ZrFeC2 in P4/nmm was studied in DFT (PBEsol), where its DOS within ~0.2 eV of E$_F$ equals 0.373 states/eV per atom, its arithmetic mean of the Voigt and Reuss shear moduli equals 131.7 GPa, its VRH-averaged elastic modulus E equals 340.0 GPa, its stiffness matrix element C11 equals 437.2 GPa, its stiffness matrix element C12 equals 165.8 GPa and its stiffness matrix element C13 equals 176.3 GPa. Within DFT (PBEsol), CaFe$_2$Si$_2$ (calcium iron silicide) in I4/mmm (uniaxial [001] strain of -3%) is found to have a DOS within ~0.2 eV of E$_F$ of 0.878 states/eV per atom, a largest single-site spin moment (m$_{max}$) of 0.000 Bohr magnetons, a strain energy of 2.211 meV/atom and a uniaxial normal stress (compression negative) of -0.751 GPa. Within DFT (PBEsol), intermetallic AuAg$_4$ in Immm is found to have a DOS within ~0.2 eV of E$_F$ of 0.251 states/eV per atom. Within TM, ZrCu$_3$S$_4$ (zirconium copper sulfide) in P$\bar{4}$3m is found to have a DOS within ~0.2 eV of E$_F$ of 1.044 states/eV per atom. Within DFT-LDA, Y4AsSb3 in Cmmm is found to have a DOS within ~0.2 eV of E$_F$ of 0.142 states/eV per atom. intermetallic TiAgAl$_3$ in P3m1 (at 15 gigapascals) was studied in r2SCAN meta-GGA, where its DOS within ~0.2 eV of E$_F$ equals 0.529 states/eV per atom. Within HSE12s, HfTa$_2$NiSi$_4$ (hafnium tantalum nickel silicide) in Pmm2 (at 3 gigapascals) is found to have a DOS within ~0.2 eV of E$_F$ of 0.265 states/eV per atom. Within vdW-DF3-opt1, TaAu2 in Immm is found to have a DOS within ~0.2 eV of E$_F$ of 0.441 states/eV per atom and a mean carrier speed at the Fermi energy of 4.589 10⁵ m/s. Within DFT (PBEsol), SrPdPt$_2$O$_6$ (strontium palladium platinum oxide) in Cmmm is found to have a DOS within ~0.2 eV of E$_F$ of 0.156 states/eV per atom. Ta3Si5Ge in C2 was studied in DFT-LDA, where its DOS within ~0.2 eV of E$_F$ equals 0.369 states/eV per atom. Ca$_2$N$_2$Br in C2/c (ε$_{biax}$ = -0.5% in the (010) plane) was studied in DFT (PBEsol) (remark: doubtful: the average over energy may be far from the value at the Fermi level itself, and can even change the other way), where its DOS within ~0.2 eV of E$_F$ equals 0.410 states/eV per atom. LaNiAs$_2$ (lanthanum nickel arsenide) in P4/nmm was studied in rev-vdW-DF2, where its DOS within ~0.2 eV of E$_F$ equals 0.739 states/eV per atom. intermetallic Pd$_2$AgCu$_2$In in P$\bar{6}$m2 was studied in MS1, where its DOS within ~0.2 eV of E$_F$ equals 0.356 states/eV per atom. Within vdW-DF3-opt2, intermetallic AuCu$_4$ in I4/mmm is found to have a DOS within ~0.2 eV of E$_F$ of 0.284 states/eV per atom. SrGa4Ge3 in P4/mmm was studied in HSE06 hybrid DFT, where its DOS within ~0.2 eV of E$_F$ equals 0.397 states/eV per atom. Ir2NbGe2 in I4/mmm (on the lattice of Co2NbGe2) was studied in rev-vdW-DF2, where its DOS within ~0.2 eV of E$_F$ equals 0.454 states/eV per atom. VIr3Ga2 in P4/mmm (at 5 GPa) was studied in r2SCAN meta-GGA, where its DOS within ~0.2 eV of E$_F$ equals 0.431 states/eV per atom, its arithmetic mean of the Voigt and Reuss shear moduli equals 116.2 GPa, its VRH-averaged elastic modulus E equals 306.9 GPa, its stiffness matrix element C12 equals 141.1 GPa, its stiffness matrix element C13 equals 236.3 GPa and its stiffness matrix element C33 equals 349.0 GPa. Within DFT (PBEsol), intermetallic HfCu$_2$Zn in P4/mmm (using the TiCu$_2$Zn cell parameters) is found to have a DOS within ~0.2 eV of E$_F$ of 0.529 states/eV per atom, a mean carrier speed at the Fermi energy of 6.484 10⁵ m/s, an arithmetic mean of the Voigt and Reuss shear moduli of 58.30 GPa, a VRH-averaged elastic modulus E of 158.7 GPa, a stiffness matrix element C11 of 229.1 GPa and a stiffness matrix element C12 of 160.0 GPa. intermetallic WAl$_8$ in I4/mmm was studied in rev-vdW-DF2, where its DOS within ~0.2 eV of E$_F$ equals 0.495 states/eV per atom. Within HSE06 hybrid DFT, intermetallic ScPtCo$_2$ in P4/mmm is found to have a DOS within ~0.2 eV of E$_F$ of 0.246 states/eV per atom, a spin polarization near the Fermi level of -34.22 %, an arithmetic mean of the Voigt and Reuss shear moduli of 61.49 GPa, a VRH-averaged elastic modulus E of 160.2 GPa, a stiffness matrix element C11 of 208.2 GPa and a stiffness matrix element C12 of 167.3 GPa. Mn2IrCo2PdGa2 in P-4m2 was studied in r2SCAN meta-GGA, where its DOS within ~0.2 eV of E$_F$ equals 0.336 states/eV per atom, its spin polarization near the Fermi level equals 20.68 % and its largest single-site spin moment (m$_{max}$) equals 3.566 Bohr magnetons. Within optPBE-vdW, intermetallic Mn$_8$Ga in I4/mmm is found to have a DOS within ~0.2 eV of E$_F$ of 1.198 states/eV per atom. intermetallic Cr$_7$Sn in Pm$\bar{3}$ was studied in AM05, where its DOS within ~0.2 eV of E$_F$ equals 1.067 states/eV per atom. Within DFT (PBEsol), MgHfNbC (magnesium hafnium niobium carbide) in P2/m is found to have a DOS within ~0.2 eV of E$_F$ of 0.669 states/eV per atom, an arithmetic mean of the Voigt and Reuss shear moduli of 54.76 GPa, a VRH-averaged elastic modulus E of 141.0 GPa, a Poisson's ratio (Voigt–Reuss–Hill average) of 0.288, a polycrystalline longitudinal sound velocity of 4.887 km s⁻¹ and a transverse elastic wave velocity in the polycrystal of 2.668 km s⁻¹. Within r2SCAN meta-GGA, intermetallic LuIrAl in P$\bar{6}$2m (ε$_{biax}$ = -1.2% in the (0001) plane) is found to have a DOS within ~0.2 eV of E$_F$ of 0.625 states/eV per atom, a strain energy of 0.720 meV/atom and an average in-plane stress (σ$_{xx}$ + σ$_{yy}$)/2 (tensile > 0) of -0.484 GPa. Within DFT (PBEsol), MoIr$_5$Si$_4$ (molybdenum iridium silicide) in P4/mmm is found to have a DOS within ~0.2 eV of E$_F$ of 0.445 states/eV per atom. Sc$_6$MnZnN$_2$ (scandium manganese zinc nitride) in R32 was studied in DFT (PBEsol), where its DOS within ~0.2 eV of E$_F$ equals 0.891 states/eV per atom, its spin polarization near the Fermi level equals -17.06 % and its largest single-site spin moment (m$_{max}$) equals 3.356 Bohr magnetons. Within WC, Mn2NiSi in I4/mmm is found to have a DOS within ~0.2 eV of E$_F$ of 0.753 states/eV per atom, a spin polarization near the Fermi level of 27.64 % and a largest single-site spin moment (m$_{max}$) of 2.588 Bohr magnetons. Within rSCAN, Sn5Ge2Si3 in R3m is found to have a DOS within ~0.2 eV of E$_F$ of 0.069 states/eV per atom. BaHgGe (barium mercury germanide) in P6$_3$/mmc was studied in SG4 (remark: doubtful), where its DOS within ~0.2 eV of E$_F$ equals 0.184 states/eV per atom. Within rev-vdW-DF2, TaS$_2$ (tantalum sulfide) in R$\bar{3}$m (uniaxial [11$\bar{2}$0] strain of +2.4%) is found to have a DOS within ~0.2 eV of E$_F$ of 0.532 states/eV per atom, a strain energy of 5.058 meV/atom and a uniaxial normal stress (compression negative) of 3.448 GPa. Sc$_2$S (scandium sulfide) in P6$_3$mc was studied in WC, where its DOS within ~0.2 eV of E$_F$ equals 0.883 states/eV per atom.